Benchmark for URhSb (F-43m)

Lattice constant a: experiment: 6.531 Å (MgAgAs type, powder, X-ray diffraction) | calculated: DFT-PBEsol 6.467 Å